Calculations on magnesium cadmium titanium nitride (MgCd3Ti4N8) (space group P1, no. 1) with HSE06 yield an average volume per atom of 13 Å³/atom. Calculations on neutral P_{Ga} (site 3 of 3) in Ga3Al2N4P (space group Cm, no. 8) (30-atom cell, from the pure elements) with LDA (remark: doubtful: it includes the strain energy of another functional's geometry) yield a defect formation energy of 2.5 eV. Calculations on a (100)-oriented surface of platinum copper germanide (Pt2Cu5Ge) (space group Pbam, no. 55) (13.1 Å film) with r2SCAN yield a vacuum work function of 4.6 eV. With r2SCAN, we obtain for an intermetallic NiCu5Al4(010) slab (space group Cm, no. 8) (4.1 Å film) a specific surface energy of 1.5 J/m^2. With PET-OMAD-S (machine-learned potential), we obtain for Ag2HgGeTe3S (space group P1) a formation energy from the elements of -0.1 eV atom⁻¹. With PBEsol, we obtain for an intermetallic TaCo5(100) slab (space group Cmmm, no. 65) (3.6 Å film) (remark: doubtful) a spin polarization near the Fermi level of -47.32 %. Calculations on a (001)-oriented surface of zirconium tantalum carbide (ZrTa4C5) (space group I4/mmm, no. 139) (11.2 Å film) with r2SCAN yield an avg. NN distance rNN of 2.180 Å, a z_max − z_min of the slab's atomic positions of 9.109 Å and a separation of the closest pair of atoms of 2.068 Å. Calculations on intermetallic LaYAuZn (space group F-43m, no. 216) with HSE06 yield a density of states within about 0.4 eV of the Fermi energy of 0.644 states/eV per atom. Calculations on a 2D sheet of lithium scandium iodide (LiScI4) (space group C2/m, no. 12) (4 layers) with LDA yield an E_vac − E_CBM of 4.9 eV. With r2SCAN, we obtain for neutral V_{Nb} (site 3 of 3) in hafnium tantalum niobium carbide (Hf3TaNb3C7) (space group Cm, no. 8) (42-atom cell) a density of states within about 0.4 eV of the Fermi energy of 0.282 states/eV per atom. With r2SCAN, we obtain for an intermetallic Sr2ZnGa2(010) slab (space group C2/m, no. 12) (4.7 Å film) a calculated energy band gap of 0.0 eV. Calculations on neutral V_{Cs} in CsZn2BO3Cl2 (space group R32, no. 155) (36-atom cell, from the pure elements) with PET-OMat-S (machine-learned potential) yield a defect formation energy of 3.7 eV. Calculations on a (100)-oriented slab of intermetallic RhNi3 (about 8 Å thick ({0001} on the underlying hexagonal axes), with Co for the outermost Ni) with PBEsol yield a density of states within about 0.2 eV of the Fermi energy of 1.251 states/eV per atom, a spin polarization near the Fermi level of -57.89 % and a largest local magnetic moment (spin contribution) of 1.923 Bohr magnetons. With r2SCAN, we obtain for F_{O} in potassium lanthanum tantalum oxide (KLaTa2O6) (space group Fm-3m, no. 225) (16.7% F) a unit-cell edge length a of 8.128 Å, a mean distance between the dopant and its 2 nearest neighbours of 2.186 Å and a relative variation of the volume per atom of 2.839 %. Calculations on a (100)-oriented surface of lithium ruthenium tin oxide (Li2RuSnO6) (space group Pnn2, no. 34) (9.8 Å film) with r2SCAN yield an avg. NN distance rNN of 1.869 Å, a z_max − z_min of the slab's atomic positions of 9.503 Å and a separation of the closest pair of atoms of 1.691 Å. Calculations on neutral In_{Sb} in In2B2As3Sb (space group Cm, no. 8) (48-atom cell) with N12 yield a density of states within about 0.4 eV of the Fermi energy of 0.147 states/eV per atom. With PBEsol, we obtain for neutral S_{Se} in HfSn3S6Se2 (space group C2/m, no. 12) (24-atom cell, from the pure elements) a defect formation energy of -0.3 eV. With HSE06, we obtain for Ba_{Rb} in rubidium potassium cadmium arsenide (RbKCd2As2) (space group P4mm, no. 99) (1 in 4) a calculated maximum gap around the Fermi energy of 0.752 eV and a calculated energy gap between occupied and unoccupied states of 0.000 eV. Calculations on Co_{Fe} in intermetallic FeZn6 (space group Fm-3m, no. 225) (1 in 4) with r2SCAN (remark: doubtful: it includes the strain energy of another functional's geometry) yield a substitution energy of -0.4 eV. Calculations on La6Sb2AsBr6 (space group P-31m) with PET-MAD-S 1.6 (machine-learned potential) (remark: doubtful: it includes the strain energy of another functional's geometry) yield a mixing energy relative to La2SbBr2 and La2AsBr2 in the P-3m1 structure of 4.007 meV atom⁻¹. With r2SCAN, we obtain for Ga_{Ge} (site 4 of 4) in tin germanide (Sn5Ge7) (space group P-4m2, no. 115) (1 in 14) a unit-cell edge length a of 4.253 Å, a lattice parameter c of 18.41 Å, a mean distance between the dopant and its 4 nearest neighbours of 2.612 Å and a relative variation of the volume per atom of -0.216 %. With PBEsol, we obtain for an intermetallic Sc5Co4Pd(101) slab (space group P4/mmm, no. 123) (9.1 Å film) a specific surface energy of 2.2 J/m^2. Calculations on Co7Pd (space group P-6m2) with PBEsol yield a density of states within about 0.4 eV of the Fermi energy of 0.916 states/eV per atom, a spin polarization near the Fermi level of -53.53 % and a largest local magnetic moment (spin contribution) of 1.708 Bohr magnetons. With LDA, we obtain for BaSbO3 (space group C2/m, no. 12) (remark: doubtful) an orientationally averaged effective hole mass (harmonic average) of 0.625 m_e.